Computed values

the reaction Mo(PF3)3* → Mo(PF3)2* + PF3* on Mo(110) / rev-vdW-DF2 (remark: the saddle is mainly another motion than the bond's breaking) / molybdenum-fluorine distance in the activated complex (bond being broken) 3.57 Å / imaginary frequency of the transition state (magnitude, rigid slab) 20 cm^-1 / net adsorbate charge at the transition state from Bader analysis -0.75 e / zero-point energy correction to the forward activation energy 0.00 eV